Computed values

A B atom (bonded to 3 C, and to O of the surface) of intact adsorbed BMe3 on am-HfO2 with a surface OH concentration of 6.7 per nm² (coverage 0.84 per nm²) was studied in r2SCAN on r2SCAN+rVV10 geometries (remark: one small patch, and a learned potential made the glass), where its Bader charge on B in the ground state equals 2.02 e, its Bader charge of B with the core hole (hole charge included) equals 0.41 e and its adsorbate's uptake of Bader electrons in response to core ionisation (overstates the charge transfer) equals 0.33.

The band of the bend of OH bonded to Hf and Si (mixed with the Si-O stretch of OH bonded to Si; bend of OH bonded to Si; the higher in wavenumber of 2 such; 2 modes per cell) at the reacting site before the step Hf-O-H* + AlMe3 → Hf-O-AlMe2* + CH4 (earlier: HfCl4 binds at O-H and loses Cl as HCl, then H2O replaces the grafted group's Cl with OH, releasing HCl (three times)) on Q³ α-cristobalite SiO2(101) surface (4.9 SiOH nm⁻²) (1.6 nm² cell) was studied in r2SCAN+rVV10, where its band composition (share of the assigned motion) equals 36 %.